Simulation summary

PET-MAD-S 1.6 (machine-learned potential) gives a $\mathrm{V_{Sb}}$ (q = 0) center (4-fold site) in tetragonal LaAgSb$_2$ (P4/nmm, tetragonal) (32-atom cell, from the pure elements) a defect formation enthalpy ΔH$_f$ of 2.25 eV.
DFT (r2SCAN) gives the trigonal FeCo$_3$Pd$_2$ (11$\bar{2}$0) surface (P3m1, trigonal) (6.5 Å film) a calculated energy band gap of 0.00 eV.
DFT-LDA predicts that W substituting for Nb in 2H-NbS2 (P63/mmc) (1 in 8) (remark: doubtful: it includes the strain energy of another functional's geometry) has a substitution energy E$_{sub}$ of 0.73 eV.
r2SCAN+D3(BJ) predicts that the (110) surface of TiRuPtAl (P4mm) (4.4 Å film) has a work function φ of 4.67 eV.
r2SCAN+rVV10 gives a neutral Zn interstitial in Sr2AgZn4Ga3 (P-4m2) (30-atom cell, from the pure elements) (remark: doubtful: it includes the strain energy of another functional's geometry) a defect formation enthalpy ΔH$_f$ of 1.36 eV.
HSE06+D3(BJ) predicts that monoclinic WMo$_2$S$_6$ (Cm, monoclinic) has a calculated energy band gap of 1.40 eV.
hybrid DFT (HSE06) gives the tetragonal ScB$_4$ (100) surface (P4/mbm, tetragonal) (3.5 Å film) an ionization energy of 4.38 eV.
PET-OMAD-S (machine-learned potential) predicts that the orthorhombic Pd$_2$Al (001) surface (Pnma, orthorhombic) (3.9 Å film) has a surface energy γ of 1.82 J/m2.
DFT-LDA gives a $\mathrm{Co_{Ni}}$ (q = 0) center in tetragonal Y$_2$CoNiB$_2$N$_2$ (P$\bar{4}$m2, tetragonal) (32-atom cell) a DOS near E$_F$ (about ±0.4 eV) of 0.288 states/eV per atom.
DFT (r2SCAN) predicts that the (010) surface of ZnVO3 (Cmcm) (5.1 Å film) has a max. atomic spin moment m$_s$ of 0.754 μ_B.
r2SCAN+D3(BJ)-ATM gives the orthorhombic strontium peroxide (100) surface (Immm, orthorhombic) (14.7 Å film) an ionization energy of 3.43 eV.
PET-OMat-S (machine-learned potential) gives cubic Sc$_3$Ga (Pm$\bar{3}$m, cubic) a mean atomic volume of 21.3 Å³ per atom.
DFT (r2SCAN) predicts that tetragonal Ca$_2$BeN$_2$ (I4/mmm, tetragonal) has a mean atomic volume of 14.5 Å³ per atom.
HISS gives the tetragonal Na$_2$MgSnSe$_4$ (100) surface (I$\bar{4}$, tetragonal) (17.2 Å film) a calculated smallest valence-to-conduction band gap at the same k-point of 2.982 eV.
DFT (PBEsol) predicts that a $\mathrm{V_{Y}}$ (q = 0) center (site 2 of 3) in orthorhombic Y$_4$As$_3$Te (Pmmm, orthorhombic) (32-atom cell, from the pure elements) has a defect formation enthalpy ΔH$_f$ of 3.94 eV.
r2SCAN+D3(BJ) predicts that the tetragonal Ca$_5$PdAg$_4$ (101) surface (P4/mmm, tetragonal) (10.6 Å film) has a DOS near E$_F$ (about ±0.2 eV) of 0.530 states/eV per atom.
rev-vdW-DF2 gives the tetragonal ScHfSn (100) surface (P4/nmm, tetragonal) (8.4 Å film) a calculated energy band gap of 0.00 eV.
hybrid DFT (HSE06) gives a $\mathrm{P_{W}}$ (q = 0) center in monoclinic tungsten diphosphide (C2/m, monoclinic) (36-atom cell) (remark: doubtful: the average over energy may be far from the value at the Fermi level itself, and can even change the other way) a DOS near E$_F$ (about ±0.4 eV) of 0.198 states/eV per atom.
hybrid DFT (HSE06) predicts that Ni substituting for Pd (site 2 of 5) in PtPd12Sn3 (P4/mmm) (1 in 24) has a calculated E$_{gap}$ (HOMO-LUMO) of 0.000 eV.
DFT (PBEsol) gives monoclinic Fe$_2$Co$_5$Ni$_4$Pd (C2/m, monoclinic) a calculated energy band gap of 0.00 eV.
PBEsol+DMFT predicts that monoclinic Y$_4$NiPd$_3$As$_4$ (Pm, monoclinic) has a maximum long-time d-shell magnetic moment in the paramagnetic phase of 0.030 μ_B, a largest instantaneous d-electron local moment of 0.969 μ_B and a quasi-particle mass in units of the bare band mass of 1.073.
DFT (PBEsol) predicts that K2CdSnS4 (C2) has a calculated smallest valence-to-conduction band gap at the same k-point of 1.886 eV.
r2SCAN+SOC predicts that Nb2MoSe2Te4 (P3m1) has a DOS near E$_F$ (about ±0.4 eV) of 0.592 states/eV per atom.
LDA (VWN) gives Sc4CSeS2 (I4/mmm) a DOS near E$_F$ (about ±0.4 eV) of 0.378 states/eV per atom.
DFT-LDA predicts that tetragonal NbPd$_6$Cu (P4/mmm, tetragonal) has a DOS near E$_F$ (about ±0.4 eV) of 0.768 states/eV per atom.
PBEsol+SOC predicts that the rhombohedral Co$_3$Ni$_2$ (11$\bar{2}$0) surface (R$\bar{3}$m, rhombohedral) (3.7 Å film) has a DOS near E$_F$ (about ±0.2 eV) of 1.454 states/eV per atom, a max. atomic spin moment m$_s$ of 1.875 μ_B and a highest atom-resolved orbital moment m$_L$ in absolute value of 0.106 μ_B.
DFT (PBEsol) gives Mo substituting for Nb (next to 8 Nb) in Nb3Ru (Fm-3m) (1 in 24) a substitution energy E$_{sub}$ of -0.13 eV.
hybrid DFT (HSE06) predicts that orthorhombic La$_3$Ni$_3$Ge$_2$ (Cmcm, orthorhombic) has a DOS near E$_F$ (about ±0.4 eV) of 0.526 states/eV per atom.
hybrid DFT (HSE06) predicts that Ti3AgAl4 (P2/m) has a formation energy per atom of -0.33 eV atom⁻¹.
BEEF-vdW predicts that a neutral In-on-Sb antisite (site 2 of 4) in Au4In3SnSb4 (Cm) (36-atom cell) has a DOS near E$_F$ (about ±0.4 eV) of 0.389 states/eV per atom.
WC predicts that AlAsS4 (I-4) has a conduction-band effective mass of 0.82 m_0.
DFT (r2SCAN) predicts that a $\mathrm{Sb_{Te}}$ center in tetragonal MgCdZn$_2$Te$_4$ (I$\bar{4}$2m, tetragonal) (1 in 16) has an a-axis lattice constant of 6.240 angstrom, a unit-cell edge length c of 12.90 angstrom, an average nearest-neighbor distance at the 4-coordinate dopant site of 2.703 angstrom and a relative variation of the volume per atom of -0.166 %.